Calculated properties

compound & symmetry & case & theory & formation energy E_f [eV] \\
\hline
Hf2PtAl2 & P4/mbm & neutral Hf-on-Pt antisite (HfPt), 40-atom host supercell, chemical potentials taken from the elemental phases & PBEsol & 4.19 \\